First-principles data

| formula | case | method | CQ(²⁵Mg) [MHz] | spin density integrated over the atom's Voronoi cell [electrons] |
|---|---|---|---|---|
| B1 MgO | Hg replacing Mg, charge -1, spin 1/2, about Oh symmetry, nucleus: Mg with 6 O at 1.93 to 2.13 Å, 4.29 Å from the atom with the most spin, mean of 6 alike | PBEsol on HSE06 geometries | -9.91 | 0.008 |